First-principles data

cubic palladium silicide (PdSi) (space group Pm-3m, cubic), at 3 GPa by HSE12 (remark: doubtful: it includes the strain energy of another functional's geometry) => enthalpy relative to the Pnma phase 295.7 meV/atom
orthorhombic CS2 (space group Pna2_1, orthorhombic), at 1.5 GPa by MS-PBEl (remark: doubtful: it includes the strain energy of another functional's geometry) => enthalpy relative to the Pnma phase 1.37 meV/atom